DFT results

SrAu2Si2 in I4/mmm, r2SCAN structure; DFT (PBEsol); resistivity–mean free path product for transport along a, constant-λ approximation 15.5 ×10⁻¹⁶ Ω m²; ρλ along the c axis at constant λ 12.0 ×10⁻¹⁶ Ω m²; resistivity scaling figure of merit ρλ (constant-λ approximation, from orientation-averaged σ) 14.1 ×10⁻¹⁶ Ω m²
K2Mg5Sn3 in I4/mmm, no. 139, r2SCAN structure; LAK + Boltzmann transport with a constant relaxation time (remark: the same calculation in r2SCAN missed its lab check on Hall coefficients for a constant mean free path; a component's sign depends on the scattering that is assumed; so anisotropic that a polycrystal's value can lie far from the mean); ordinary Hall effect (OHE) coefficient in a weak a-axis magnetic field at 295 K (negative for electrons) -7.51 ×10⁻¹⁰ m³/C; normal Hall coefficient at 295 K in a weak magnetic field parallel to c (negative for n-type conduction) 30.7 ×10⁻¹⁰ m³/C; low-field ordinary Hall constant at 295 K, averaged over field directions (positive if hole-like) 5.24 ×10⁻¹⁰ m³/C
amorphous SiO2 with 4.1 OH per nm², dimethylbis(methylcyclopentadienyl)hafnium adsorbed on a full inhibitor layer of (dimethylamino)trimethylsilane (bound by SiMe3(NMe2) + H* → SiC3H9* + C2H7N; 2.8 per nm²), 1.45 nm² cell, gas at 10 Pa; transition-state theory on rev-vdW-DF2//r2SCAN+rVV10 (remark: not checked against measurements; one patch of a glass that a learned potential made; the slab has a lower form; with estimated vibrations); base-10 logarithm of the equilibrium fractional coverage of the intact adsorbate at 250 °C, without reactions -9.7
Ge–H oxidation in Ge(SiH3)2F–H (SiGe cluster model) by H2O2(aq), 3 further explicit waters, etchant at 1 mol/L, multistep oxidation; ωB97M-V/SMD//B3LYP-D4 (remark: this method missed its lab check; probably too high, as this functional overestimates saddles with a long O-O bond); Gibbs energy of the second transition state relative to the separated reactants (Ge-O forms, H-O forms, Ge-H breaks and O-O breaks, 25 °C) 141.3 kJ/mol
interstitial oxygen near the interface between amorphous SiO2 and amorphous InGaZnO4 in model 2, 1.1 Å into the amorphous InGaZnO4 from interface 2, bonded to 2 In + 1 Zn at charge +2, bonded to 2 In + 1 Zn at charge -2; hybrid DFT (HSE06) (remark: one site in one model; the glass itself may hold the carrier; the defect moves or rebonds away from this site; not converged with the cell's size; this method missed its lab check); thermodynamic transition level ε(0/-2) relative to the valence band maximum of amorphous InGaZnO4 1.87 eV; EC − Et (0/-2, a-InGaZnO4) 0.75 eV; thermodynamic transition level ε(0/-2) relative to the valence band maximum of amorphous SiO2 2.60 eV; EC − Et (0/-2, a-SiO2) 4.87 eV
product complex of the gas-phase reaction Hf(CH3)2Cp2 + SiH(NH2)3 → HfH(CH3)Cp2 + Si(CH3)(NH2)3, singlet; second reactant: a molecular model of a hydride on nitride; surface modeled: silicon nitride; ωB97M-V//ωB97X-D3(BJ) (remark: not checked against measurements); ΔH(298 K) relative to separated reactants -57.0 kJ/mol
breakdown of surface-bound Al(N(CH3)2)I2 into AlI2 and N(CH3)2 adsorbates on the aluminum-terminated (110) face of γ-phase TiAl; r2SCAN+rVV10//rev-vdW-DF2 (remark: the same calculation in rev-vdW-DF2 missed its lab check; the slab's lower magnetic state isn't used); activation energy from the adsorbed reactant 0.87 eV; Ea,app (from the gas-phase reactant) -1.89 eV
5-layer stack of WS2 in AbA BcB CaC BcB AbA stacking, sites lettered from the bottom, anions in capitals; r2SCAN+rVV10 (remark: not checked against measurements); calculated energy gap 1.25 eV
β-Si3N4(0001) terminated with 6.0 NH2 and 6.0 NH groups per nm², reaction N-H* + SiH3(NMe2) → N-SiH3* + HNMe2 (first ligand exchange), 1.50 nm² cell; HSE06-D3(BJ)//r2SCAN+rVV10 with a CCSD(T) cluster correction (remark: r2SCAN+rVV10 missed its lab check on barriers); activation energy from the adsorbed state 1.25 eV; TS energy relative to isolated reactants 0.83 eV; back-reaction barrier from the surface-bound products 1.50 eV; effective barrier with desorption included (largest climb from any state to a later one along the reaction path) 1.25 eV
amorphous indium gallium zinc oxide with an atomic ratio of In:Ga:Zn = 1:1:4, Zn atom (bonded to 4 O; to 5 O without the defect; 1.99 Å from the defect) at an O vacancy (charge +2; the missing O was bonded to 1 In and 3 Zn; nearest metals Zn at 2.0 Å, Zn at 2.3 Å, In at 2.4 Å, Zn at 2.6 Å and Zn at 3.3 Å); LAK on r2SCAN geometries (remark: such values missed their lab check; a learned potential made the glass); C_Q(⁶⁷Zn) 14.9 MHz
reaction Ti(CH3)2Cp2(g) + 4 SiHCl3(g) + 4 H2(g) → TiSi2(s) + 2 SiCl4(g) + 6 C2H4(g) + 4 HCl(g); ωB97M(2) with measured sublimation enthalpies and rev-vdW-DF2's formation energy of the solid (remark: the same calculation in ωB97M-V missed its lab check); enthalpy of reaction at 298 K 3.96 eV
amorphous InGaZnO4, O atom (bonded to 2 In and 1 Ga; to 1 In and 2 Ga without the defect; 1.87 Å from the defect) at an O vacancy (charge +2; the missing O was bonded to 3 In and 1 Ga; nearest metals In at 2.2 Å, Ga at 2.2 Å, In at 2.4 Å, In at 2.9 Å and Zn at 3.5 Å); HSE06 on r2SCAN geometries (remark: such values missed their lab check; a learned potential made the glass); C_Q(¹⁷O) 4.71 MHz
Si(100)-(2×1)-H with singly H-terminated dimer atoms, reaction Si-H* + Ti(NMe2)4 → Si-Ti(NMe2)3* + HNMe2 (ligand exchange on a hydrogen-ended surface), 1.18 nm² cell; r2SCAN+rVV10 (remark: not checked against measurements); pre-reaction adsorption energy, negative when bound -0.63 eV; energy of the separated products relative to the separated reactants -0.09 eV; product-complex energy relative to the separated reactants (products adsorbed, not yet desorbed) -0.33 eV; E_des of the gaseous product 0.24 eV
bare W(110) versus amorphous Si3N4 with 4.3 NH2 and 4.3 NH per nm², initial uptake of triethylaluminium after the inhibitor (dimethylamino)trimethylsilane (100 Pa; a layer with a one-molecule gap in each cell wherever it stays), precursor at 10 Pa; transition-state theory on optB88-vdW//r2SCAN+rVV10 (no better than guessing on published processes) (remark: r2SCAN+rVV10 missed its lab check on sticking probabilities; first steps on ideal surfaces, not a film's selectivity; one patch of a glass that a learned potential made; the limits are for a further step that takes 1 s or no time; the slab has a lower form; this approach missed its lab check on selectivity; uptake on W(110) may be too high); lower limit of log_10[R_uptake(W(110))/R_uptake(Si3N4)] at 350 °C -1.0; log10(uptake rate on W(110) / uptake rate on Si3N4) at 350 °C, upper limit 0.6
cubic Laves phase Au2Bi, r2SCAN structure; hybrid DFT (HSE06); ballistic conductance per unit area across the (001) plane 0.332 ×10¹⁵ S/m²; ballistic conductance per unit area across the (110) plane 0.346 ×10¹⁵ S/m²; ballistic conductance per unit area across the (111) plane 0.343 ×10¹⁵ S/m²
Sc-doped InAs (F-43m, 6.25% of In sites substituted, 1.1×10²¹ cm⁻³), periodic array of neutral dopants, at the undoped r2SCAN+rVV10 lattice, no spin-orbit coupling; HSE06 on r2SCAN geometries (remark: not checked against measurements); host-band free-carrier density normalised to the dopant density 0.00; calculated forbidden energy gap of the dopant-free host 0.377 eV; calculated lowest unoccupied minus highest occupied band energy in the doped supercell over the k-point set 0.735 eV